First-principles data

* Si-terminated C49-TiSi2(021) surface with one Si atom 5.1 Å below it replaced by Nb, axes labelled so that a < c < b: rev-vdW-DF2 (remark: this method missed its lab check on pure metals; the real surface would probably be partly covered by its own adatoms) substitutional formation energy E_form (Nb supplied by solid niobium, Si removed to solid silicon) 2.14 eV